Simulation summary

Crystal	Space group	System	measured	Functional	Remark	Electron affinity [eV]
2H-GaP(10-10) slab	-	9.9 Å thick layer	GaP (F-43m): electron affinity = 4 eV (300 K)	HSE06@PBE	-	3.53
marcasite-type RuP2(0 1 0) slab	#58	11.7 Å thick layer	-	GGA-PBE	-	4.95
SnBiSbTe4	#160	2D sheet, 1 layer thick	-	LDA	doubtful	4.55
ferroelectric LiTaO3	R3c	(11-20) surface, 5.1 Å film	-	r²SCAN	-	2.15
zinc-blende BN(1 1 0) slab	-	16.6 Å thick layer	BN (cubic, F-43m): electron affinity = -0.3 eV	GGA-PBE	-	4.17
α-GeTe(11-20) slab	#160	4.2 Å thick layer	GeTe (R3m): electron affinity = 4.2 eV (2e+20 carriers per cm³, from Al-Al2O3-GeTe junction, tunnelling)	HSE06@PBE	-	3.76
ordered Sn0.5Ge0.5O2(0 1 0) slab	#65	9.8 Å thick layer	-	GGA-PBEsol	-	6.26
SnAsSe3	#148	2D sheet, number of layers: 2	-	HSE06@PBE	-	4.62
Sb4AsTe4Br	#8	2D sheet, number of layers: 2	-	HSE	doubtful	5.00
TlYS2(11-20) slab	#166	5.9 Å thick layer	-	LDA	-	3.64
corundum-type In2O3(0001) slab	#167	9.7 Å thick layer	In2O3 (Ia-3): electron affinity = 4.5 eV	WC	-	5.13
HP3-SiS2(1 1 0) slab	-	14.0 Å thick layer	-	PBEsol+D3(BJ)	-	4.33